Calculated properties

Compound & Space group & Method & max. atomic moment [Bohr magnetons] & μ_0M_s [T] & abs(P(E_F)) [%] & FM stabilisation energy against the most favourable competing order [meV per magnetic atom] \\
\hline
GdRh5Cd3B & P2/m & r2SCAN & 7.05 & 0.00 & 0.0 & 0.0 \\